DFT results

| formula | symmetry | system | functional | remark | enthalpy relative to the R-3m structure [meV/atom] |
|---|---|---|---|---|---|
| TiSe2 | P63mc | under 4 GPa | r2SCAN+rVV10 | doubtful: it includes the strain energy of another functional's geometry | -61.53 |